Formula	Case	Theory	Cu-Cl distance at the transition state (a bond that the reaction forms) [Å]	Cu-Cl distance at the transition state (a bond that the reaction breaks, shortest of 4) [Å]	Cu-Cl distance at the transition state (a bond that the reaction breaks, longest of 4) [Å]	Lower bound on the transition state's imaginary frequency [cm-1]
Cu(100) whose terrace holds 5.9 Cl atoms per nm²	etch step *CuCl + *Cl → CuCl2(g) (the Cu is an adatom, and takes Cl from the terrace), simulation cell with a 1.01 nm² cross-section parallel to the surface	r2SCAN+rVV10	2.91	2.29	3.01	91